When ordered AlTe₀.₅Se₀.₅ (space group P6̄m2, no. 187) is calculated with DFT-HSE06, the theoretical E_gap is 1.6 eV.
We ran the study of doping limits (r²SCAN, against HSE06's band edges) on SrYGa₃O₇ (space group Cmm2, no. 35) and found that its n-type pinning energy below the CBM is 1.66 eV.
When a (303̄4)-oriented surface of Ho₄Tl₅ (space group P6₃/mcm, no. 193) is calculated with DFT-r2SCAN, the E_surf is 0.9 J m-2.
When AgCuZnGeTe₄ (space group I4̄, no. 82) (elements: metals) is calculated with DFT-r2SCAN, the lowest antisite pair formation energy is 0.13 eV.
We ran DFT-r2SCAN on a (011̄2)-oriented surface of Ca₂RhZn₃ (space group R3̄m, no. 166) and found that its E_surf is 0.9 J m-2.
When orthorhombic ZnGeN₂ (space group Pna2₁, no. 33) is calculated with an optimally tuned hybrid (PBE-based), the tuned fraction of short-range exact exchange is 22.3 % and the Wannier function spread (tuning orbital) is 1.44 Å².
When VFeCoSi (space group F4̄3m, no. 216) is calculated with DFT-r2SCAN, the heat of formation is -0.4 eV/atom.
We ran DFT-r2SCAN on a neutral missing Ag atom in Ba₃Ag₂S₄ (space group C2/m, no. 12) and found that its net magnetic moment of the vacancy supercell relative to the pristine supercell is 0.00 μ_B.
When a dilute B dopant in Zr₂TiN₃ (space group Immm, no. 71) is calculated with DFT-r2SCAN, the heat of solution of boron on the nitrogen sublattice is -0.53 eV, the solution energy of B on the N site at saturation is 0.66 eV and the relaxation volume of B on the N site is 4.2 Å³.
When a (001)-oriented surface of scheelite-type BaWO₄ is calculated with the study of adsorption in HSE06+D4 (starting from r²SCAN's structures), the E_ads of H₂O (HSE06+D4) is -0.75 eV.
When Sr₃LaZnRuO₈ (space group Amm2, no. 38) is calculated with DFT-r2SCAN, the largest site-resolved magnetic moment is 1.52 μ_B, the μ_0M_s is 0.00 T and the energy by which FM order is favored over the best competing order is -12 meV per magnetic atom.
We ran DFT-r2SCAN on LaAuO₃ (space group C2/m, no. 12) and found that its density is 8.33 g/cm^3, its formation energy with respect to competing phases is 31 meV/atom and its crystal binding energy relative to isolated atoms is 5.23 eV/atom.